Simulation summary

At the r2SCAN meta-GGA level, a (11-20)-oriented surface of AlAu2Ca [R-3m] (4.5 Å thick film) shows a surface energy of 0.9 J/m².
At the DFT-LDA level, a (0001)-oriented surface of Ca2Pd6Sn [P-3m1] (11.9 Å thick film) shows a work function of 5.0 eV.
At the BEEF-vdW level, the (010) surface of PdIrTe3 [Cmc21] (10.4 Å film) shows a work function of 5.1 eV.
At the HSE06 hybrid DFT level, a vanadium-on-uranium substitution in Na4O5U [I4/m] (1 out of 4) (remark: doubtful: it includes the strain energy of another functional's geometry) shows a substitution energy of 7.0 eV.
According to DFT-LDA, BiCu3O6Y2 [C2/m] (remark: doubtful: it includes the strain energy of another functional's geometry) has a formation energy of -2.1 eV per atom.
According to PET-OMAD-S (machine-learned potential), a neutral Te-on-W antisite in W2TiMoTe8 [P1] (24-atom cell, from the pure elements) (remark: doubtful: it includes the strain energy of another functional's geometry) has a formation energy of 2.1 eV.
According to AM05, the (100) surface of LaAuZn2In [I-4m2] (6.5 Å film) has a work function of 3.2 eV.
At the HSE06 hybrid DFT level, a (10-11)-oriented surface of hexagonal La2O3 (11.8 Å thick film) shows a calculated smallest direct gap of 2.040 eV. When La2O3 (C-form, Ia-3) is measured, the optical gap is 5.6 eV (film, onset of strong absorption, UV absorption edge).
At the DFT (PBEsol) level, Al3Ni2V [P4/mmm] shows a lowest optical phonon at the zone centre (negative if imaginary) of 140.4 cm⁻¹.
At the r2SCAN meta-GGA level, Al_Pt in orthorhombic PtSi [Pnma] (1 out of 16) (remark: doubtful) shows a density of states within about 0.4 eV of the Fermi level of 0.243 states/eV per atom.
At the MACE-MPA-0 (machine-learned potential) level, Cs2O4Rb2Rh [Cm] shows a bulk modulus of 24 GPa.
According to HSE06 hybrid DFT, AgAu2 [Pnma] (remark: doubtful: it includes the strain energy of another functional's geometry) has a formation energy of -0.1 eV per atom.